First-principles data

| formula | system | theory | remark | result |
|---|---|---|---|---|
| amorphous 2:3:1 indium-gallium-zinc oxide | In atom (with a share of the trapped electrons; neighbours O at 2.14, 2.19 and 2.23 Å; nearest metal Ga at 2.99 Å; 1.63 Å from the defect) at an O vacancy (charge 0; the missing O was bonded to 1 In and 2 Ga; nearest metals In at 1.6 Å, Ga at 1.8 Å, Ga at 2.1 Å, In at 2.9 Å and In at 3.6 Å) | HSE06 on r²SCAN geometries | such values missed their lab check, which had only other elements; a learned potential made the glass; the sign means little, as η is near 1 | ¹¹⁵In quadrupolar coupling constant C_Q -201 MHz; EFG asymmetry parameter η 0.94 |
| amorphous oxide of In and Zn in the atomic ratio 5:1 | In atom (bonded to 5 O; 3.45 Å from the defect) at interstitial H (charge +1; as a hydroxyl; nearest metals Zn at 2.4 Å, In at 2.7 Å, In at 2.8 Å, In at 3.0 Å and In at 3.5 Å) | LAK on r²SCAN geometries | such values missed their lab check, which had only other elements; a learned potential made the glass | ¹¹⁵In quadrupolar coupling constant C_Q 203 MHz |
| amorphous oxide of In and Ga in the atomic ratio 2:1 | In atom (bonded to 5 O at 2.03 to 2.30 Å), defect-free, melt-quenched sample 3 | r2SCAN meta-GGA | such values missed their lab check, which had only other elements; a learned potential made the glass | ¹¹⁵In quadrupolar coupling constant C_Q -356 MHz; EFG asymmetry parameter η 0.65 |
| amorphous In-Ga oxide (In:Ga = 1:5) | In atom (bonded to 4 O at 2.01 to 2.07 Å), defect-free, quenched sample 7 | r2SCAN meta-GGA | such values missed their lab check, which had only other elements; a learned potential made the glass; the sign means little, as η is near 1 | ¹¹⁵In quadrupolar coupling constant C_Q 302 MHz; EFG asymmetry parameter η 1 |
| amorphous In₂O₃ | In atom (bonded to 5 O; 2.73 Å from the defect) at an O vacancy holding two H (charge +2; as one H on metal and a hydroxyl; the missing O was bonded to 3 In; nearest metals In at 2.2 Å, In at 2.3 Å, In at 2.4 Å, In at 3.2 Å and In at 3.2 Å) | r2SCAN meta-GGA | such values missed their lab check, which had only other elements; a learned potential made the glass | ¹¹⁵In quadrupolar coupling constant C_Q -142 MHz; EFG asymmetry parameter η 0.42 |
| amorphous 2:1:2 indium-gallium-zinc oxide | In atom (with a share of the trapped electrons; neighbours O at 2.10, 2.14, 2.15 and 2.24 Å; nearest metal Zn at 2.85 Å; 4.5 Å from the defect) at interstitial H (charge -1; as a hydroxyl; nearest metals In at 2.6 Å, Zn at 2.6 Å, Zn at 2.6 Å, In at 2.7 Å and In at 2.8 Å) | HSE06 on r²SCAN geometries | such values missed their lab check, which had only other elements; a learned potential made the glass; it may ionize in a larger cell; metals trap two of the electrons, and in HSE06 such forms are almost never as stable as charge +1 | ¹¹⁵In quadrupolar coupling constant C_Q 262 MHz; EFG asymmetry parameter η 0.66 |
| amorphous 5:1:6 indium-gallium-zinc oxide | In atom (with a share of the trapped electrons; neighbours O at 2.14, 2.20, 2.24 and 2.36 Å; H at 2.03 Å; nearest metal In at 2.89 Å; 1.85 Å from the defect) at an O vacancy with one H 2.6 Å away (charge -1; as H on metal; the missing O was bonded to 2 In and 2 Zn; the metals nearest to the vacant site are In at 1.6 Å, In at 1.9 Å, Zn at 2.6 Å, Zn at 2.7 Å and Zn at 2.9 Å) | HSE06 on r²SCAN geometries | such values missed their lab check, which had only other elements; a learned potential made the glass; it may ionize in a larger cell; metals trap two of the electrons, and in HSE06 such forms are almost never as stable as charge +1 | ¹¹⁵In quadrupolar coupling constant C_Q 174 MHz; EFG asymmetry parameter η 0.85 |
| amorphous 4:1:1 indium-gallium-zinc oxide | In atom (bonded to 6 O; 3.53 Å from the defect) at an O vacancy (charge 0; the missing O was bonded to 2 In and 1 Ga; nearest metals Ga at 1.6 Å, In at 1.8 Å, In at 2.5 Å, In at 3.3 Å and In at 3.5 Å) | r2SCAN meta-GGA | such values missed their lab check, which had only other elements; a learned potential made the glass | ¹¹⁵In quadrupolar coupling constant C_Q 61 MHz; EFG asymmetry parameter η 0.32 |
| amorphous oxide of In and Ga in the atomic ratio 1:2 | In atom (bonded to 6 O; 3.88 Å from the defect) at an O vacancy (charge +2; the missing O was bonded to 1 In and 2 Ga; nearest metals Ga at 2.1 Å, In at 2.1 Å, Ga at 2.2 Å, Ga at 2.6 Å and Ga at 3.4 Å) | HSE06 on r²SCAN geometries | such values missed their lab check, which had only other elements; a learned potential made the glass | ¹¹⁵In quadrupolar coupling constant C_Q 110 MHz |
| amorphous oxide of In and Ga in the atomic ratio 1:1 | In atom (bonded to 6 O at 2.15 to 2.26 Å), defect-free, melt-quenched sample 6 | HSE06 on r²SCAN geometries | such values missed their lab check, which had only other elements; a learned potential made the glass | ¹¹⁵In quadrupolar coupling constant C_Q 220 MHz |
| amorphous In-Zn oxide (In:Zn = 1:2) | In atom (bonded to 6 O; 2.99 Å from the defect) at interstitial H (charge +1; as a hydroxyl; nearest metals Zn at 2.3 Å, In at 2.7 Å, Zn at 2.8 Å, In at 2.9 Å and Zn at 3.0 Å) | LAK on r²SCAN geometries | such values missed their lab check, which had only other elements; a learned potential made the glass; includes a lasting rearrangement of the glass | ¹¹⁵In quadrupolar coupling constant C_Q -286 MHz |
| amorphous In-Zn oxide (In:Zn = 1:1) | In atom (bonded to 6 O; 3.96 Å from the defect) at interstitial H (charge +1; as a hydroxyl; nearest metals In at 2.6 Å, In at 2.6 Å, In at 2.8 Å, Zn at 2.9 Å and Zn at 3.1 Å) | LAK on r²SCAN geometries | such values missed their lab check, which had only other elements; a learned potential made the glass | ¹¹⁵In quadrupolar coupling constant C_Q -195 MHz |
| amorphous In-Zn oxide (In:Zn = 2:1) | In atom (bonded to 6 O; 2.95 Å from the defect) at an O vacancy holding one H (charge +1; as H on metal; the missing O was bonded to 4 In; nearest metals In at 1.9 Å, In at 2.1 Å, In at 2.4 Å, In at 2.6 Å and In at 3.3 Å) | r2SCAN meta-GGA | such values missed their lab check, which had only other elements; a learned potential made the glass | ¹¹⁵In quadrupolar coupling constant C_Q 208 MHz; EFG asymmetry parameter η 0.17 |
| amorphous In-Zn oxide (In:Zn = 1:5) | In atom (bonded to 5 O; to 6 O without the defect; 2.26 Å from the defect) at an O vacancy (charge +2; the missing O was bonded to 1 In and 3 Zn; nearest metals Zn at 2.2 Å, In at 2.3 Å, Zn at 2.3 Å, Zn at 2.5 Å and Zn at 3.3 Å) | HSE06 on r²SCAN geometries | such values missed their lab check, which had only other elements; a learned potential made the glass | ¹¹⁵In quadrupolar coupling constant C_Q 317 MHz |
| amorphous 10:1:1 indium-gallium-zinc oxide | In atom (bonded to 6 O at 2.09 to 2.28 Å), defect-free, melt-quenched sample 7 | r2SCAN meta-GGA | such values missed their lab check, which had only other elements; a learned potential made the glass | ¹¹⁵In quadrupolar coupling constant C_Q -191 MHz; EFG asymmetry parameter η 0.76 |
| amorphous 1:2:1 indium-gallium-zinc oxide | In atom (bonded to 5 O at 2.06 to 2.19 Å), defect-free, melt-quenched sample 5 | r2SCAN meta-GGA | such values missed their lab check, which had only other elements; a learned potential made the glass | ¹¹⁵In quadrupolar coupling constant C_Q 329 MHz; EFG asymmetry parameter η 0.35 |